First-principles data

Crystal, Space group, Method, ΔE_f [eV per atom]
Y2NiSi2, C2/m, r2SCAN, -0.86